DFT-HSE06 gives tetragonal GaZrHf (space group P4/nmm) an E_f of -0.39 eV atom⁻¹.
DFT (LDA) predicts that triclinic LuYB2 (space group P-1) (remark: doubtful: it includes the strain energy of another functional's geometry) has an E_f of -0.42 eV atom⁻¹.
DFT-HSE06 predicts that hexagonal Ru5W3 (space group P-6m2) (remark: doubtful: it includes the strain energy of another functional's geometry) has an E_f of 0.12 eV atom⁻¹.
r²SCAN-L predicts that Ag3AuSn (space group Cm) (remark: doubtful: it includes the strain energy of another functional's geometry) has an E_f of -0.01 eV atom⁻¹.
TM gives tetragonal Al2NiMo (space group P4/mmm) an E_f of -0.34 eV atom⁻¹.
DFT-HSE06 predicts that trigonal Nb2TaWC2 (space group P3m1) (remark: doubtful: it includes the strain energy of another functional's geometry) has an E_f of -0.55 eV atom⁻¹.
DFT (LDA) predicts that monoclinic Sc6As2PS3 (space group C2/m) has an E_f of -1.85 eV atom⁻¹.
DFT-r2SCAN predicts that rhombohedral Au3PtSr2 (space group R-3m) has an E_f of -0.71 eV atom⁻¹.
PET-OMat-S (machine-learned potential) gives hexagonal RuYP (space group P-62m) an E_f of -1.09 eV atom⁻¹.
DFT-PBEsol gives monoclinic TiRu4O8 (space group C2/m) an E_f of -1.19 eV atom⁻¹.
PET-OMAD-S (machine-learned potential) predicts that TaNbPt2 (space group C2/m) has an E_f of -0.66 eV atom⁻¹.
PET-OMAD-S (machine-learned potential) gives tetragonal AlAuMo (space group I4mm) an E_f of -0.08 eV atom⁻¹.
TM gives orthorhombic AlLaSe2 (space group Pmn21) an E_f of -1.38 eV atom⁻¹.
DFT (LDA) predicts that monoclinic Hf3Ca2O8 (space group C2/m) (remark: doubtful: it includes the strain energy of another functional's geometry) has an E_f of -3.78 eV atom⁻¹.
PET-OMat-S (machine-learned potential) gives orthorhombic ordered EuCo2As0.5P1.5 (space group Amm2) (remark: doubtful: it relaxed to a cell whose proportions differ from the given one's by over 8%) an E_f of -0.86 eV atom⁻¹.
DFT-HSE06 gives monoclinic Cu3Co3La3Ca2Li (space group C2) (remark: doubtful: this method may have relaxed the cell to another structure than the given one) an E_f of 0.21 eV atom⁻¹.
r²SCAN+D3(BJ) gives trigonal Ge2SnS3Se3 (space group P3m1) an E_f of -0.33 eV atom⁻¹.
DFT-HSE06 gives Cu2Ni2AsP (space group P4mm) (remark: doubtful: it includes the strain energy of another functional's geometry) an E_f of -0.21 eV atom⁻¹.
PET-MAD-S 1.6 (machine-learned potential) gives TiV2 (space group I4/mmm) an E_f of 0.05 eV atom⁻¹.
r²SCAN+D4 predicts that tetragonal CuKCs4O2Te (space group P4/mmm) has an E_f of -1.18 eV atom⁻¹.
rVV10 gives rhombohedral BiScSb2Te6 (space group R3m) an E_f of -0.40 eV atom⁻¹.
TM predicts that orthorhombic Ba2Sb2O7 (space group Imma) (remark: doubtful: it includes the strain energy of another functional's geometry) has an E_f of -2.23 eV atom⁻¹.
DFT (LDA) predicts that BaMgN12 (space group F222) has an E_f of -0.29 eV atom⁻¹.
vdW-DF-cx gives monoclinic ordered CdSiP0.5Sb0.5As (space group C2) (remark: doubtful: it includes the strain energy of another functional's geometry) an E_f of -0.04 eV atom⁻¹.